Sn3SiGe [R3m] | GFN1-xTB (tight binding) (remark: doubtful: it includes the strain energy of another functional's geometry) | energy of mixing from Sn3Ge2 and Sn3Si2 in the R3m structure: -48.43 meV/atom
ordered Sn0.6Si0.1Ge0.3 [No. 160] | PBEsol | energy of mixing from Sn3Ge2 and Sn3Si2 in the R3m structure: -0.638 meV/atom
ordered Sn0.6Si0.3Ge0.1 [No. 160] | PBEsol | energy of mixing from Sn3Ge2 and Sn3Si2 in the R3m structure: 5.429 meV/atom